1. Zr2Te [C2/m]: r²SCAN permittivity at 633 nm (ε1) 6.3, permittivity at 633 nm (ε2) 22
2. MgNiSn4 [I4/mcm]: r²SCAN permittivity at 633 nm (ε1) -7.4, permittivity at 633 nm (ε2) 37
3. LiCu6Al [P-6m2]: r²SCAN permittivity at 633 nm (ε1) -19, permittivity at 633 nm (ε2) 10
4. CaMgAg [P-62m]: r²SCAN permittivity at 633 nm (ε1) -13, permittivity at 633 nm (ε2) 5.7
5. Hf3Au4Ge2 [P-62m]: r²SCAN permittivity at 633 nm (ε1) 11, permittivity at 633 nm (ε2) 16
6. MgTi2Ta [P4/mmm]: r²SCAN permittivity at 633 nm (ε1) -3.7, permittivity at 633 nm (ε2) 22
7. SmAg2Si2 [I4/mmm]: r²SCAN permittivity at 633 nm (ε1) 0.35, permittivity at 633 nm (ε2) 15
8. La4Pt3Cu [Pm]: r²SCAN permittivity at 633 nm (ε1) -0.54, permittivity at 633 nm (ε2) 14
9. La2Zn3Ga5 [P-4m2]: r²SCAN permittivity at 633 nm (ε1) -4.6, permittivity at 633 nm (ε2) 29
10. Bf-TiB: r²SCAN permittivity at 633 nm (ε1) 4.1, permittivity at 633 nm (ε2) 16
11. Sr2Pd3GeSb4 [P-4m2]: r²SCAN permittivity at 633 nm (ε1) 2.1, permittivity at 633 nm (ε2) 12
12. La2Pt4As3P [P-4m2]: r²SCAN permittivity at 633 nm (ε1) 3.1, permittivity at 633 nm (ε2) 15
13. Ti4ZnC2As [P-6m2]: r²SCAN permittivity at 633 nm (ε1) 3.4, permittivity at 633 nm (ε2) 15
14. Sr3Ni4Ge4 [Immm]: r²SCAN permittivity at 633 nm (ε1) -3.5, permittivity at 633 nm (ε2) 9.9
15. ZrTiAl [P6_3/mmc]: r²SCAN permittivity at 633 nm (ε1) 3.4, permittivity at 633 nm (ε2) 20
16. V3Zn3C [Fd-3m]: r²SCAN permittivity at 633 nm (ε1) 0.90, permittivity at 633 nm (ε2) 17
17. NdIr2Si2 [P4/nmm]: r²SCAN permittivity at 633 nm (ε1) -1.2, permittivity at 633 nm (ε2) 15
18. Ag5BiSe6 [C2/m]: r²SCAN permittivity at 633 nm (ε1) -0.82, permittivity at 633 nm (ε2) 6.9
19. SrAg4In4 [I4/m]: r²SCAN permittivity at 633 nm (ε1) -15, permittivity at 633 nm (ε2) 28
20. SrCaPd [Pnma]: r²SCAN permittivity at 633 nm (ε1) -6.5, permittivity at 633 nm (ε2) 8.2
21. W2Rh3Ir3 [Pm]: r²SCAN permittivity at 633 nm (ε1) 19, permittivity at 633 nm (ε2) 38
22. SmRhBi [Pnma]: r²SCAN permittivity at 633 nm (ε1) 6.6, permittivity at 633 nm (ε2) 13
23. TiNb4Tc5 [P4/mmm]: r²SCAN permittivity at 633 nm (ε1) -1.4, permittivity at 633 nm (ε2) 48
24. LuB2C2 [P4/mbm]: r²SCAN permittivity at 633 nm (ε1) 0.96, permittivity at 633 nm (ε2) 6.3
25. La3Hf2N6 [I4/mmm]: r²SCAN permittivity at 633 nm (ε1) 7.4, permittivity at 633 nm (ε2) 2.2
26. AuGeP2 [I-42d]: r²SCAN permittivity at 633 nm (ε1) 3.0, permittivity at 633 nm (ε2) 8.5
27. NiRh2ZnC [P4/mmm]: r²SCAN permittivity at 633 nm (ε1) -4.3, permittivity at 633 nm (ε2) 25
28. Rh3InPbS2 [R-3m]: r²SCAN permittivity at 633 nm (ε1) -4.0, permittivity at 633 nm (ε2) 16
29. Y4PdAg2Ga [R-3m]: r²SCAN permittivity at 633 nm (ε1) -1.7, permittivity at 633 nm (ε2) 9.9
30. BaPtZn2 [Cmcm]: r²SCAN permittivity at 633 nm (ε1) -8.6, permittivity at 633 nm (ε2) 16
31. NiIr4 [I4/m]: r²SCAN permittivity at 633 nm (ε1) -27, permittivity at 633 nm (ε2) 45
32. La5Pt6 [Cmmm]: r²SCAN permittivity at 633 nm (ε1) 8.1, permittivity at 633 nm (ε2) 17